Calculated properties

The Pb_Zn defect in ZnInGaO4 (R3m, rhombohedral) (ordered model, q = +2, n_def = 1×10²⁰ cm⁻³, without phonon-carrier scattering) was studied in PBEsol (partly with r²SCAN force constants) + T-matrix and Boltzmann transport (remark: the same calculation in r2SCAN missed its lab check on dopants that give free carriers; the real, disordered material conducts heat much less well), where its mean phonon-defect scattering rate at 0.5 THz (mass perturbation only) equals 0.030 ns⁻¹, its mean phonon-defect scattering rate at 1 THz (mass perturbation only) equals 0.69 ns⁻¹, its mean phonon-defect scattering rate at 1.5 THz (mass perturbation only) equals 7.5 ns⁻¹, its mean phonon-defect scattering rate at 2 THz (mass perturbation only) equals 110 ns⁻¹, its mean phonon-defect scattering rate at 3 THz (mass perturbation only) equals 52 ns⁻¹ and its mean phonon-defect scattering rate at 4 THz (mass perturbation only) equals 35 ns⁻¹.
The Se_O defect in cassiterite (SnO2) (neutral, Se relaxed off-center, defect concentration 1 × 10²⁰ cm⁻³) was studied in PBEsol (partly with r²SCAN force constants) + T-matrix and Boltzmann transport (remark: the same calculation in r2SCAN missed its lab check), where its mean phonon-defect scattering rate at 1.5 THz (mass perturbation only) equals 0.32 ns⁻¹, its mean phonon-defect scattering rate at 2 THz (mass perturbation only) equals 1.4 ns⁻¹, its mean phonon-defect scattering rate at 3 THz (mass perturbation only) equals 18 ns⁻¹, its mean phonon-defect scattering rate at 4 THz (mass perturbation only) equals 16 ns⁻¹, its mean phonon-defect scattering rate at 6 THz (mass perturbation only) equals 14 ns⁻¹ and its mean phonon-defect scattering rate at 8 THz (mass perturbation only) equals 35 ns⁻¹.